the reaction HCOOH* → CHOH* + O* on Mo(321) precovered with 7.2 Cl per nm² (1.11 nm² cell) was studied in harmonic transition-state theory on RPBE//rev-vdW-DF2 (remark: the layer rearranges into a higher form than its reference, and a lower one may exist), where its log10 of the backward rate constant in s⁻¹ (300 °C, per site at unit coverages) equals -0.1. Within harmonic transition-state theory on RPBE//rev-vdW-DF2, Cl abstraction from adsorbed SiClN(C(CH₃)(NCH(CH₃)₂))(CH(CH₃)₂) to give adsorbed SiN(C(CH₃)(NCH(CH₃)₂))(CH(CH₃)₂) and adsorbed Cl on the Ni/Si-terminated NiSi(010) surface (axes b < a < c) (remark: the surface itself rearranges; may include a sideways shift of the top layer, which this method favours) is found to have a log10 of the backward rate constant in s⁻¹ (300 °C, per site at unit coverages) of -4.9. the reaction Ru(CH2CHCHCH2)(PhEt)* → Ru(CH2CHCHCH2)* + PhEt* on Ru(10-11) (PhEt: ethylbenzene) was studied in harmonic transition-state theory on rev-vdW-DF2 (remark: this method missed its lab check on barriers), where its log10 of the backward rate constant in s⁻¹ (300 °C, per site at unit coverages) equals 8.4. Al(CH₃)₃* dissociation to Al(CH₃)₂* and CH₃* on Al–Co-terminated CoAl(110) with an adlayer of 14.3 Al atoms nm⁻² (0.91 nm² surface supercell) was studied in harmonic transition-state theory on RPBE//rev-vdW-DF2 (remark: an adsorbed state may be short-lived; no saddle, as the path falls straight to the products; DFT didn't follow the whole path), where its log10 of the backward rate constant in s⁻¹ (300 °C, per site at unit coverages) equals 7.5. Within harmonic transition-state theory on optB88-vdW//rev-vdW-DF2, the reaction Ni(EtCp)2* → Ni(cyclo[C(CHCH3)CHCHCHCH])(EtCp)* + H* on Ni-terminated δ-Ni2Si(100) (axes b < a < c) (remark: the same calculation in rev-vdW-DF2 missed its lab check on barriers; an adsorbate's ring lies on the surface, and has nearly left its metal) is found to have a log10 of the backward rate constant in s⁻¹ (300 °C, per site at unit coverages) of -11.0. Within harmonic transition-state theory on RPBE//rev-vdW-DF2, the reaction Ti(C6H6)2* → Ti(C6H6)* + C6H6* on Si/Ti-terminated Ti5Si3(0001) (remark: the program warned about an electronic state) is found to have a log10 of the backward rate constant in s⁻¹ (300 °C, per site at unit coverages) of -4.2. the reaction cyclo[CH2CH2CH2CH2CH2CH2CH2CH2]* → cyclo[CH2CH2CH2CH2CH2CH2CH2CH]* + H* on Pt(111) was studied in harmonic transition-state theory on RPBE//rev-vdW-DF2, where its log10 of the backward rate constant in s⁻¹ (300 °C, per site at unit coverages) equals 5.5 and its log10 of the reaction probability per collision from the gas (300 °C) equals -15.5. Within harmonic transition-state theory on optB88-vdW//rev-vdW-DF2, the reaction SiCl* → Cl* + Si* on Ru/Si-terminated CsCl-type RuSi(110) precovered with 6.2 P per nm² (0.97 nm² surface supercell) (remark: the same calculation in rev-vdW-DF2 missed its lab check on clean surfaces' barriers; the surface itself rearranges; the barrier may be too high, as the path starts above the reactants' lowest state) is found to have a log10 of the backward rate constant in s⁻¹ (300 °C, per site at unit coverages) of 12.6.